| Compound | Symmetry | Case | Functional | Result |
|---|---|---|---|---|
| In4Ga2Se5S | P3m1, #156 | 2 GPa | rev-vdW-DF2 | mean atomic volume 26.0 Å³ per atom |
| Sc2CS | P-4m2, #115 | - | r²SCAN | mean atomic volume 19.8 Å³ per atom |
| BaPd2Ga | R-3m, #166 | - | rev-vdW-DF2 | N(E) within ~0.2 eV of EF 0.478 states/eV per atom; mean Fermi velocity ⟨vF⟩ 5.147 10⁵ m/s |
| In7P2As3Sb2 | R3m | +1.5% uniaxial strain along [0001], other dimensions held | GGA-PBEsol | strain-induced change in total energy 1.965 meV atom⁻¹; uniaxial stress (+ tensile, − compressive) 1.451 GPa |